DFT results

Q: What does r²SCAN give for a (111) slab of SrF2 (strontium fluoride) (Fm-3m, No. 225) (CaF2-type, 16.7 Å slab with two fluorine-terminated surfaces, cut across a 1.67 Å interplanar gap, relaxed in a 1×1 surface unit cell) (remark: may be a surface state)?
A: The depth of the highest filled level below the vacuum level is 8.10 eV.